Computed values

Task: estimate the ωB97M-V/SMD//B3LYP-D4 result for the aqueous cleavage of the Si-H bond of Si-H on the dimer of a nine-atom cage cut from Si(100) and capped with H (a cluster model of silicon) by HF2⁻ (3 additional explicit water molecules, 1 M etchant, associative mechanism) (remark: this method missed its lab check).
Answer: Gibbs energy change ΔG for forming the prereaction complex from the separated reactants at 25 °C 29.2 kJ/mol, free energy of the Si–F bond-forming transition state TS1 relative to the isolated reactants at 25 °C 86.9 kJ/mol, free energy ΔG of the reaction intermediate referenced to infinitely separated reactants (adduct, 25 °C) 61.5 kJ/mol, ΔG(separated reactants → TS2) for Si–H bond cleavage with transfer of H at 25 °C 111.4 kJ/mol and Gibbs free energy of the product complex relative to the separated reactants at 25 °C -24.3 kJ/mol

Task: estimate the PBEsol + harmonic transition-state theory on rescaled r²SCAN geometries and vibrations result for an additional H atom in a-Ta2N (averaged over cells, tunneling neglected) (remark: not checked against measurements; for H in metallic glasses such barriers are mostly above the measured ones; a learned potential made the glass; may be off by several orders of magnitude).
Answer: diffusion coefficient at 25 °C as log₁₀(D/(m²/s)) -19.8, diffusion coefficient at 100 °C as log₁₀(D/(m²/s)) -17.1 and diffusion coefficient at 400 °C as log₁₀(D/(m²/s)) -12.3

Task: estimate the DFT-HSE06 result for Ba2Mg17 (R-3m, #166) (DFT-r2SCAN optimised crystal structure).
Answer: ⟨v_F⟩ 5.31 ×10⁵ m/s

Q: What does DFT-r2SCAN give for a Ga atom (bonded to 4 O; 3.67 Å from the defect) (the higher in coupling of 2 such) at an O vacancy holding one H (charge +1; as H on metal; the missing O was bonded to 2 In, 1 Ga and 1 Zn; nearest metals Ga at 2.0 Å, In at 2.0 Å, In at 2.5 Å, Zn at 2.8 Å and Zn at 3.5 Å) in InGaZnO4 in a low-density amorphous state at 4.75 g/cm³ (remark: such values missed their lab check; a learned potential made the glass)?
A: The quadrupole interaction constant C_Q of the ⁷¹Ga nucleus is 21.1 MHz and the electric field gradient asymmetry parameter is 0.47.

Task: estimate the DFT (LDA) result for wurtzite ZnO co-doped with Li (25% of cation sites) and Ga (25% of cation sites) (fully relaxed Zn24Li12Ga12O48 supercell, one special quasi-random structure) (remark: not checked against measurements).
Answer: unit-cell edge length a 3.151 Å and cell parameter c 5.055 Å

Task: estimate the DD-RSH-CAM result for interstitial B in Ge4Se3S (P-1) (an ordered alloy) (remark: a lower state may be missing; a further charge may be stable; this method missed its lab check).
Answer: q_max (stable charge states) 3 e and lower end of the stable charge-state range -3 e

Q: What does HSE06 ΔSCF give for a Ge atom (bonded to 1 O at 1.75 Å and 3 Ge at 2.44 to 2.48 Å; 0.7 Å into the Ge from the interface) in a stack of Al2O3 on Ge(001) (remark: atoms' shifts narrowly missed their lab check; one small model of the interface)?
A: The E_B − ⟨E_B⟩ for Ge 2p (average taken inside the Ge layer) is 0.21 eV.

Task: estimate the r²SCAN on r²SCAN+rVV10 geometries result for an isolated slab with 12 metal-atom layers built from bulk Fm-3m HfO2 in the (110) orientation (adsorbate-free, no symmetry breaking allowed) (remark: not checked against measurements).
Answer: polymorph energy of the bulk from which the slab was cut, measured from the monoclinic (P21/c) bulk 233.2 meV per cation